DFT results

alpha-quartz SiO2, H in an interstitial position, charge 0, spin 1/2, about C2 symmetry, nucleus: Si with 4 O at 1.61 Å, 2.81 Å from the atom with the most spin, mean of 2 alike by r2SCAN on HSE06 geometries (remark: this charge is never the stable one) -> net spin on the atom (in its Voronoi cell) -0.001 electrons
rupture of the Si–N linkage upon HF2⁻ attack on Si(NH2)2F–NHSiH3 (a molecular model of silicon nitride) in aqueous media, explicit solvation by 4 further H2O, 1 mol dm⁻³ etchant, by an associative mechanism by ωB97M-V/C-PCM//B3LYP-D4 (remark: this method missed its lab check; probably overstates the barrier, as another protonated group would leave first; another path, with a much lower barrier, may be taken instead; ωB97M-V's Si-N barriers are far below those from measured etch rates) -> Gibbs energy barrier at 25 °C (largest rise from the reactants or any minimum reached first) 44.3 kJ/mol, log10 of the Eyring rate per bond in s⁻¹ (25 °C, 1 mol/L of etchant) 5.0
beta-Si3N4 (P63/m), Si on N's site next to a vacancy of N, on the N site with 3 Si neighbours at a mean 1.73 Å and the N site with 3 Si neighbours at a mean 1.74 Å, net spin 0 μB at charge 0 and 1 μB at charge -1, in a metastable form at charge -1 by r2SCAN meta-GGA (remark: one charge is never the lowest (negative U)) -> mass-weighted displacement ΔQ between the charge states (0/-1) 1.67 amu^½ Å, largest displacement of an atom between the charge states (0/-1) 0.18 Å
a-InGaZnO4 (low density, 5.53 g/cc), O atom (neighbours Ga at 1.89 Å (which has 4 O), Zn at 1.95 Å (4 O), In at 2.18 Å (5 O), Zn at 2.21 Å (4 O); 2.48 Å from the defect) at an O vacancy holding one H (charge +1; as H on metal; the missing O was bonded to 1 Ga and 2 Zn; nearest metals Zn at 2.1 Å, Ga at 2.2 Å, Zn at 2.5 Å, Zn at 3.3 Å and Ga at 3.8 Å) by HSE06 on r2SCAN geometries (remark: such values missed their lab check; a learned potential made the glass; includes a lasting rearrangement of the glass) -> quadrupole coupling C_Q of ¹⁷O 2.82 MHz, field-gradient asymmetry η 0.82
W(110) bearing 8.0 terrace F per nm², etch step *WOF + *F → WOF2(g) (the W is an adatom, and takes F from the terrace), 1.13 nm² supercell by rev-vdW-DF2//r2SCAN+rVV10 (remark: not checked against measurements; a structure isn't fully relaxed; its electronic state is in doubt; other bonds change too; the open-shell product is less sure; the product is barely a minimum) -> desorption energy of the gaseous product 3.25 eV
wurtzite AlN (P63mc), P on Al's site, charge -3, spin 1/2, about C1 symmetry, nucleus: Al with 4 N at 1.86 to 1.92 Å and 1 P at 2.55 Å, 2.55 Å from the atom with the most spin by DD-PBE0 on HSE06 geometries (remark: this charge is never the stable one; rough, as it's sensitive to the k-mesh; the isotropic part lacks core polarization) -> isotropic ²⁷Al hyperfine coupling a -7.20 MHz, axial ²⁷Al hyperfine coupling b (A∥ = a + 2b) 1.21 MHz
free-standing (-111) slab of monoclinic (P21/c) Hf0.5Zr0.5O2 with 5 cation layers, 6 H2O adsorbed on each side of the slab per 44 Å² cell, alternating Hf and Zr cation planes by one-shot HSE06 on r2SCAN+rVV10 orbitals and geometries (remark: not checked against measurements; some molecules are loosely bound and turn easily; sensitive to the arrangement of H; the k-mesh can miss a band edge) -> electron affinity (from the bulk band edge, face with the higher vacuum level) 0.89 eV, electron affinity (from the bulk band edge, face with the lower vacuum level) 0.85 eV
CH3NC adsorbed on Rh(111) by optB88-vdW//rev-vdW-DF2 (remark: the same calculation in rev-vdW-DF2 missed its lab check) -> formation energy (against CH4(g), NH3(g) and H2(g)) 2.09 eV
monoclinic Ga2O3, complex of C on the O site and H in an interstitial position, ground-state configuration in each charge state by HSE06 hybrid DFT (remark: not checked against measurements) -> relaxation volume (charge +3, Fermi level at the valence band top) 8.6 Å³, relaxation volume (charge +3, Fermi level at the conduction band bottom) 30.9 Å³, slope of the formation energy with tensile biaxial strain in the (001) plane (charge +3, Fermi level at the valence band top) -8 meV/%, slope of the formation energy with tensile strain under uniaxial stress along [100] (charge +3, Fermi level at the valence band top) 107 meV/%
polar orthorhombic (Pca21) ZrO2 with Y on 6.25% of the cation sites and compensating vacancies on 1.56% of the O sites, stress-free, one quasi-random Zr30Y2O63 cell by HSE06 hybrid DFT (remark: not checked against measurements) -> theoretical band gap (counting any defect levels) 4.9 eV
Cu(111) surface, no adsorbates or surface termination groups, reaction HfCl4 → HfCl3* + Cl* (dissociative adsorption), 0.88 nm² supercell by r2SCAN+rVV10 -> zero-point correction to the activation barrier (from the adsorbed state) -0.01 eV, zero-point correction to the transition-state energy (relative to the separated reactants) 0.00 eV, zero-point correction to the adsorption energy before reaction 0.01 eV, zero-point correction to the reaction energy (from the separated reactants to the product) 0.00 eV
Si0.5Ge0.5(100)-(2×1), with one H on each dimer atom, Si atom (in F2Si; bonded to 2 F, and to Si and Ge of the surface) of reacted SiF2 (inserted into a surface Ge-Si bond), coverage 0.82 per nm² by r2SCAN ΔSCF on r2SCAN+rVV10 geometries (remark: not checked against measurements; one random arrangement of the alloy; other products may be lower) -> core-level Si 2p3/2 binding-energy shift (relative to Si bonded to 2 F in gaseous SiF2) -3.92 eV, initial-state part of the Si 2p3/2 shift (relative to Si bonded to 2 F in gaseous SiF2) -0.28 eV, final-state (screening) part of the Si 2p3/2 shift (relative to Si bonded to 2 F in gaseous SiF2) -3.64 eV